Ga2TeSe in P-6m2 | PET-OMat-S+D3(BJ) (machine-learned potential) | c44 9.37 GPa | Poisson's ratio from the Hill-averaged bulk and shear moduli 0.257
intermetallic CoNi8 in I4/mmm | EAM (force field) | c44 122.0 GPa | Poisson's ratio from the Hill-averaged bulk and shear moduli 0.299 | longitudinal acoustic velocity (polycrystalline average) 5.708 km/s | polycrystalline shear wave velocity 3.054 km/s | Θ_D (elastic) 457.7 K